Relaxed structures from a DFT study of Fe on B's site at the As core of the 30° Shockley partial in BAs (F-43m)

They can include metastable forms and reference structures, such as a clean host or a free molecule. Learned potentials proposed many of the starting structures, and made any amorphous part.

The defect in the dipole's cell (As288B287Fe, charge -2, net moment 1 μB), relaxed in r2SCAN:
576
Lattice="18.0959 -16.6167 0.8433 17.1672 16.6167 -0.6945 0 0 13.5337" pbc="T T T"
As 10.556 7.947 -0.26
B 10.556 5.848 -0.223
As 22.321 7.939 -0.153
B 12.53 8.635 -0.166
B 24.261 8.643 -0.22
B 14.581 3.105 -0.057
As 14.532 5.177 -0.112
As 20.401 5.178 -0.095
B 16.485 5.863 -0.092
B 22.339 5.878 -0.141
As 16.464 7.932 -0.106
B 18.416 8.615 -0.104
As 12.546 10.719 -0.146
As 18.418 10.68 -0.083
B 14.522 11.397 -0.086
B 20.362 11.359 -0.108
As 20.383 13.415 -0.062
As 18.511 2.413 -0.02
B 20.446 3.11 -0.048
As 14.57 13.472 -0.019
B 16.543 14.162 0.003
As 10.921 -0.373 0.117
B 12.815 0.332 0.059
B 18.594 0.342 0.066
B 10.937 -2.46 0.234
B 22.655 -2.407 0.226
As 24.712 -5.858 0.386
B 9.055 -5.291 0.385
As 9.043 -3.266 0.371
As 26.687 -3.017 0.423
As 7.092 -5.93 0.485
B 26.683 -5.13 0.475
B 5.146 -2.563 0.532
As 5.204 -0.527 0.631
B 28.706 -2.373 0.775
B 3.346 0.295 0.794
As 34.767 -0.36 0.969
B 32.854 0.35 1.017
As 3.577 2.38 1.028
As 28.852 -0.294 1.155
B 5.6 3.008 1.169
As 5.621 5.13 1.2
B 29.116 3.186 1.294
As 29.142 5.235 1.32
B 7.601 5.846 1.343
B 25.254 5.916 1.439
As 25.241 7.965 1.442
B 9.572 8.664 1.397
As 9.655 2.368 1.526
As 27.182 2.523 1.485
As 11.575 5.179 1.504
As 23.324 5.196 1.537
As 13.522 7.949 1.543
As 21.436 2.422 1.644
B 11.609 3.098 1.568
B 23.361 3.13 1.581
As 17.473 5.174 1.61
B 13.536 5.871 1.56
B 19.419 5.865 1.597
As 19.398 7.933 1.584
B 15.485 8.631 1.582
B 21.345 8.625 1.551
As 15.495 10.705 1.607
As 21.344 10.689 1.567
B 17.456 11.389 1.621
As 8.072 -0.471 1.682
B 21.533 0.35 1.728
As 15.578 2.413 1.662
B 17.522 3.104 1.659
As 17.498 13.463 1.682
B 19.456 14.149 1.669
As 13.748 -0.356 1.794
As 19.601 -0.349 1.76
As 25.397 -0.294 1.752
B 9.926 0.303 1.763
B 15.679 0.341 1.768
As 15.797 -14.176 1.856
B 17.758 -13.482 1.852
As 17.806 -11.409 1.912
B 19.771 -10.723 1.937
B 15.869 -7.945 1.946
As 15.852 -5.877 1.931
B 17.799 -5.186 1.923
As 11.906 -3.134 1.932
As 17.753 -3.115 1.871
B 13.836 -2.429 1.877
B 19.697 -2.421 1.871
B 13.918 -10.698 1.957
As 13.922 -8.635 1.973
As 19.786 -8.646 1.957
B 21.75 -7.956 2.004
As 21.741 -5.876 1.98
B 11.944 -5.203 1.98
B 23.702 -5.174 2.041
As 23.667 -3.094 1.968
B 8.064 -2.51 2.033
B 25.619 -2.357 2.023
B 10.025 -7.974 2.07
As 10.013 -5.923 2.07
As 25.7 -8.668 2.15
As 27.679 -5.853 2.211
B 6.12 -5.231 2.201
As 6.121 -3.17 2.224
B 27.166 0.57 2.171
Fe 6.236 0.54 2.285
B 29.666 -5.19 2.378
As 29.706 -3.111 2.45
B 31.709 -2.44 2.525
As 2.39 -0.373 2.498
B 0.47 0.337 2.544
As 31.901 -0.355 2.694
B 30.026 0.35 2.775
As 30.083 2.453 2.926
As 6.715 2.527 3.01
B 28.171 5.925 3.031
B 26.209 3.289 3.136
As 8.639 5.2 3.083
As 26.21 5.292 3.127
As 10.577 7.98 3.126
B 8.675 3.138 3.155
B 10.59 5.902 3.163
B 22.346 5.877 3.241
As 22.324 7.94 3.229
B 24.268 8.635 3.162
B 12.542 8.657 3.221
As 12.552 10.735 3.242
As 12.622 2.406 3.309
As 24.327 2.459 3.276
B 14.575 3.103 3.33
B 20.453 3.108 3.334
As 14.529 5.177 3.273
As 20.406 5.178 3.287
B 16.484 5.865 3.292
As 16.467 7.937 3.278
B 18.42 8.625 3.28
As 18.427 10.695 3.301
B 14.524 11.406 3.302
B 20.377 11.386 3.278
As 20.412 13.456 3.334
B 18.616 0.342 3.445
B 24.361 0.369 3.39
As 18.518 2.414 3.362
As 14.566 13.479 3.372
B 16.538 14.167 3.394
As 18.716 -14.188 3.531
B 16.762 -2.423 3.55
As 10.799 -0.383 3.522
As 16.683 -0.351 3.464
As 22.477 -0.337 3.458
B 12.736 0.335 3.474
B 14.852 -13.466 3.575
B 20.698 -13.501 3.562
As 14.885 -11.397 3.628
As 20.747 -11.422 3.628
B 16.837 -10.71 3.612
As 16.847 -8.639 3.633
B 18.802 -7.95 3.641
As 18.787 -5.878 3.625
B 14.87 -5.188 3.621
B 20.741 -5.187 3.649
As 14.825 -3.119 3.571
As 20.695 -3.114 3.589
B 10.918 -2.449 3.625
B 22.642 -2.407 3.612
B 22.725 -10.736 3.704
As 11.006 -8.647 3.736
As 22.741 -8.649 3.711
B 12.947 -7.947 3.675
As 12.93 -5.885 3.66
As 8.995 -3.145 3.745
B 24.713 -7.953 3.807
As 24.715 -5.856 3.768
B 9.025 -5.219 3.772
As 26.702 -3.03 3.8
As 7.087 -5.922 3.866
B 26.69 -5.135 3.855
B 5.179 -2.451 3.98
B 27.228 0.566 3.995
B 28.735 -2.39 4.136
As 5.262 -0.355 4.112
B 3.359 0.335 4.229
As 34.748 -0.356 4.381
As 28.985 -0.317 4.415
B 32.826 0.35 4.43
As 3.583 2.43 4.404
B 5.579 3.204 4.546
B 29.136 3.194 4.643
As 5.6 5.24 4.596
As 27.215 2.515 4.714
As 29.149 5.238 4.691
B 7.601 5.879 4.723
B 25.253 5.918 4.85
As 25.241 7.966 4.843
B 9.575 8.676 4.784
As 9.654 2.385 4.911
As 11.574 5.178 4.89
As 23.322 5.197 4.928
B 13.536 5.869 4.948
As 13.523 7.948 4.926
B 21.344 8.622 4.933
As 25.525 -0.279 5.011
As 15.582 2.413 5.042
As 21.433 2.422 5.036
B 11.617 3.092 4.968
B 17.525 3.105 5.041
B 23.356 3.131 4.971
As 17.474 5.175 4.992
B 19.42 5.865 4.979
As 19.398 7.933 4.966
B 15.487 8.631 4.966
As 15.498 10.705 4.989
As 21.34 10.684 4.951
B 17.459 11.392 5.004
B 15.689 0.341 5.136
B 21.515 0.349 5.136
As 17.499 13.465 5.065
B 19.452 14.164 5.052
As 15.789 -14.175 5.247
B 17.752 -13.479 5.238
As 13.763 -0.358 5.157
As 19.592 -0.35 5.162
B 9.784 0.315 5.217
As 17.803 -11.406 5.296
B 13.922 -10.695 5.335
B 19.769 -10.717 5.317
As 19.785 -8.641 5.339
B 15.871 -7.945 5.328
As 15.852 -5.877 5.314
B 17.799 -5.186 5.307
As 11.91 -3.138 5.307
As 17.752 -3.116 5.256
As 23.681 -3.081 5.345
B 13.839 -2.431 5.255
B 19.695 -2.422 5.257
As 13.925 -8.634 5.354
B 10.026 -7.975 5.44
B 21.751 -7.949 5.387
As 10.014 -5.924 5.43
As 21.744 -5.869 5.362
B 11.947 -5.206 5.357
B 23.709 -5.165 5.422
B 25.645 -2.343 5.386
As 25.705 -8.647 5.539
B 8.033 -2.544 5.513
As 27.679 -5.844 5.6
B 6.114 -5.25 5.587
As 6.104 -3.196 5.623
B 29.661 -5.181 5.768
As 29.694 -3.098 5.847
B 31.689 -2.431 5.917
As 7.999 -0.534 5.863
As 2.37 -0.357 5.882
B 0.467 0.349 5.935
B 6.179 0.341 5.857
As 31.802 -0.34 6.11
B 29.854 0.384 6.197
As 6.528 2.403 6.21
As 30.033 2.466 6.316
B 28.178 5.91 6.411
B 8.576 3.039 6.503
B 26.271 3.117 6.507
As 8.581 5.146 6.461
As 26.246 5.199 6.501
B 10.56 5.859 6.546
As 10.558 7.955 6.508
B 24.262 8.639 6.544
B 22.34 5.876 6.624
As 22.321 7.938 6.612
B 12.532 8.639 6.602
As 12.547 10.722 6.622
B 24.512 0.381 6.738
As 12.641 2.407 6.691
As 18.512 2.413 6.746
As 24.35 2.441 6.651
B 14.588 3.106 6.715
B 20.446 3.11 6.719
As 14.534 5.179 6.657
As 20.401 5.178 6.671
B 16.488 5.867 6.677
As 16.468 7.939 6.662
B 18.423 8.625 6.664
As 18.427 10.696 6.686
B 14.522 11.399 6.682
B 20.378 11.384 6.662
As 14.567 13.474 6.75
As 20.399 13.457 6.716
As 16.667 -0.353 6.849
As 22.56 -0.337 6.819
B 12.795 0.334 6.834
B 18.596 0.34 6.831
B 16.538 14.167 6.773
As 18.716 -14.177 6.913
B 20.696 -13.475 6.938
B 16.758 -2.425 6.933
As 10.892 -0.379 6.892
B 14.828 -13.471 6.962
As 14.876 -11.4 7.013
As 20.744 -11.4 7.014
B 16.832 -10.711 6.997
As 16.846 -8.639 7.017
B 18.802 -7.949 7.026
As 12.927 -5.889 7.043
As 18.789 -5.876 7.009
B 14.867 -5.19 7.004
B 20.745 -5.183 7.034
As 14.822 -3.121 6.955
As 20.703 -3.109 6.971
B 10.935 -2.466 7.003
B 22.656 -2.407 6.992
B 22.713 -10.689 7.102
As 11.002 -8.651 7.116
As 22.733 -8.621 7.109
B 12.945 -7.952 7.057
B 9.052 -5.294 7.149
As 9.042 -3.269 7.133
B 24.711 -7.941 7.195
As 7.091 -5.934 7.247
As 24.713 -5.847 7.155
B 26.684 -5.124 7.243
As 26.687 -3.014 7.191
B 5.173 -2.47 7.359
B 28.706 -2.371 7.542
As 5.217 -0.367 7.513
B 3.328 0.348 7.601
As 34.75 -0.354 7.746
B 32.842 0.353 7.791
As 3.548 2.432 7.789
As 28.849 -0.293 7.921
B 5.558 3.112 7.89
As 5.598 5.193 7.953
B 29.115 3.186 8.06
As 29.142 5.235 8.085
B 7.586 5.858 8.106
B 25.256 5.91 8.202
As 25.244 7.956 8.204
B 9.569 8.664 8.165
As 9.651 2.365 8.276
As 27.182 2.524 8.251
B 11.613 3.09 8.338
B 23.362 3.128 8.346
As 11.569 5.17 8.27
As 23.325 5.193 8.302
B 13.533 5.866 8.329
As 13.519 7.945 8.31
B 15.484 8.63 8.35
B 21.346 8.62 8.316
As 21.343 10.682 8.332
As 15.582 2.412 8.429
As 21.437 2.42 8.411
B 17.525 3.104 8.426
As 17.475 5.174 8.377
B 19.42 5.864 8.364
As 19.399 7.931 8.35
As 15.494 10.705 8.374
B 17.456 11.392 8.388
As 17.493 13.466 8.45
B 19.45 14.159 8.437
As 8.082 -0.563 8.498
As 19.603 -0.35 8.526
As 25.396 -0.293 8.519
B 15.683 0.34 8.529
B 21.534 0.349 8.494
As 15.792 -14.173 8.624
B 17.752 -13.474 8.618
As 17.754 -3.116 8.637
B 13.839 -2.433 8.642
B 19.698 -2.422 8.637
As 13.754 -0.36 8.556
B 9.9 0.309 8.558
As 17.802 -11.403 8.681
B 13.918 -10.698 8.723
B 19.766 -10.713 8.705
As 13.923 -8.636 8.738
As 19.783 -8.637 8.727
B 15.87 -7.946 8.712
As 15.853 -5.878 8.697
B 11.948 -5.21 8.743
B 17.8 -5.187 8.69
As 11.912 -3.142 8.698
As 23.667 -3.091 8.737
B 10.028 -7.983 8.83
B 21.745 -7.939 8.78
As 10.018 -5.935 8.83
As 21.737 -5.866 8.753
B 23.701 -5.169 8.811
B 8.068 -2.571 8.822
B 25.619 -2.355 8.791
As 25.698 -8.659 8.92
B 27.164 0.572 8.939
As 27.678 -5.853 8.98
B 6.122 -5.259 8.964
As 6.127 -3.206 8.994
B 29.663 -5.192 9.145
As 29.702 -3.112 9.218
B 6.331 0.306 9.168
B 31.703 -2.44 9.293
As 2.371 -0.363 9.271
B 0.452 0.345 9.319
As 31.889 -0.354 9.464
B 30.018 0.351 9.544
As 6.556 2.372 9.566
As 30.081 2.454 9.694
As 8.581 5.132 9.84
B 28.172 5.924 9.798
B 8.583 3.02 9.878
B 26.209 3.288 9.903
As 26.21 5.292 9.894
B 10.557 5.851 9.927
As 10.555 7.95 9.892
B 24.272 8.618 9.923
As 24.327 2.459 10.043
As 14.528 5.174 10.04
B 22.346 5.872 10.006
As 16.466 7.935 10.044
As 22.325 7.932 9.994
B 12.528 8.637 9.987
B 18.421 8.623 10.046
As 12.542 10.722 10.008
B 20.381 11.38 10.043
As 12.624 2.399 10.074
As 18.519 2.412 10.128
B 14.577 3.101 10.096
B 20.454 3.107 10.101
As 20.406 5.175 10.054
B 16.484 5.863 10.059
As 18.427 10.694 10.067
B 14.517 11.398 10.068
As 14.559 13.474 10.138
As 20.413 13.451 10.094
As 16.687 -0.352 10.227
As 22.476 -0.336 10.226
B 12.752 0.328 10.23
B 18.618 0.341 10.209
B 24.36 0.37 10.157
B 16.53 14.164 10.159
As 18.704 -14.18 10.299
B 14.849 -13.464 10.343
B 20.684 -13.486 10.334
As 14.828 -3.121 10.338
B 16.764 -2.424 10.315
As 10.823 -0.39 10.293
As 14.883 -11.395 10.397
As 20.739 -11.412 10.399
B 16.835 -10.708 10.382
As 16.846 -8.637 10.403
B 12.948 -7.949 10.441
B 18.801 -7.949 10.413
As 12.932 -5.887 10.428
As 18.786 -5.877 10.396
B 14.871 -5.19 10.387
B 20.74 -5.183 10.422
As 20.694 -3.112 10.36
B 10.926 -2.461 10.389
B 22.641 -2.406 10.381
B 22.718 -10.731 10.477
As 11.007 -8.649 10.502
As 22.737 -8.645 10.486
As 24.714 -5.856 10.538
B 9.037 -5.251 10.531
As 9.015 -3.191 10.524
B 24.71 -7.954 10.578
As 7.096 -5.948 10.626
B 26.689 -5.137 10.624
As 26.701 -3.031 10.568
B 5.203 -2.492 10.728
As 5.337 -0.406 10.835
B 27.225 0.567 10.764
B 28.733 -2.39 10.904
B 3.405 0.323 10.947
As 34.731 -0.358 11.145
As 28.981 -0.317 11.184
B 32.814 0.35 11.195
As 3.566 2.41 11.166
B 5.571 3.075 11.268
As 5.608 5.163 11.333
B 29.134 3.195 11.412
As 27.214 2.516 11.482
As 29.147 5.24 11.46
B 7.589 5.842 11.489
B 9.567 8.66 11.55
B 25.253 5.917 11.618
As 25.242 7.964 11.612
As 9.628 2.344 11.665
B 11.598 3.078 11.721
B 23.356 3.131 11.739
As 11.562 5.161 11.654
As 23.322 5.197 11.696
B 13.529 5.86 11.711
B 19.419 5.862 11.745
As 13.517 7.939 11.692
As 19.397 7.927 11.732
B 15.482 8.624 11.732
B 21.342 8.613 11.698
As 21.339 10.67 11.715
As 25.523 -0.279 11.779
As 15.583 2.412 11.808
As 21.432 2.422 11.804
B 17.525 3.103 11.806
As 17.474 5.173 11.758
As 15.494 10.699 11.755
B 17.455 11.385 11.769
As 17.495 13.458 11.826
B 19.45 14.148 11.81
As 13.776 -0.359 11.921
As 19.59 -0.349 11.93
B 15.697 0.34 11.898
B 21.513 0.35 11.904
As 15.786 -14.175 12.015
B 17.749 -13.479 12.01
As 17.751 -3.115 12.024
B 13.843 -2.432 12.02
B 19.694 -2.42 12.026
B 9.818 0.287 11.969
As 17.802 -11.406 12.066
B 13.921 -10.694 12.104
B 19.769 -10.721 12.093
As 13.923 -8.633 12.123
As 19.785 -8.644 12.111
B 15.87 -7.944 12.097
As 15.851 -5.876 12.083
As 21.744 -5.873 12.134
B 11.949 -5.208 12.123
B 17.798 -5.185 12.076
As 11.915 -3.14 12.078
As 23.68 -3.082 12.114
B 10.028 -7.979 12.208
B 21.752 -7.956 12.162
As 10.018 -5.932 12.202
B 23.708 -5.167 12.191
B 25.644 -2.344 12.154
As 25.698 -8.67 12.302
B 6.121 -5.283 12.337
B 8.052 -2.586 12.262
As 27.674 -5.855 12.366
As 6.123 -3.248 12.371
B 29.656 -5.188 12.534
As 29.691 -3.102 12.613
As 8.068 -0.588 12.595
As 2.385 -0.375 12.621
B 6.241 0.262 12.554
B 31.687 -2.434 12.684
B 0.476 0.34 12.672
As 31.8 -0.342 12.877
B 29.852 0.384 12.965
As 6.541 2.324 12.976
As 30.033 2.466 13.084
As 8.579 5.12 13.227
B 28.177 5.912 13.181
B 8.575 3.006 13.273
B 26.27 3.119 13.276
As 26.244 5.202 13.271
As 24.349 2.442 13.419
B 24.511 0.382 13.505
As 12.634 2.404 13.455
As 16.665 -0.352 13.618
As 22.558 -0.337 13.587
As 18.719 -14.188 13.678
B 14.828 -13.472 13.731
B 20.703 -13.505 13.719
As 14.82 -3.119 13.724
As 20.702 -3.109 13.739
B 16.757 -2.423 13.701
As 14.876 -11.4 13.781
As 20.75 -11.428 13.783
B 16.832 -10.713 13.766
As 16.845 -8.64 13.786
B 12.944 -7.95 13.826
B 18.802 -7.951 13.795
As 12.925 -5.886 13.814
As 18.788 -5.877 13.777
B 14.866 -5.188 13.773
B 20.744 -5.184 13.801
B 22.731 -10.757 13.865
As 22.743 -8.662 13.871
As 11 -8.648 13.888
B 24.712 -7.957 13.959
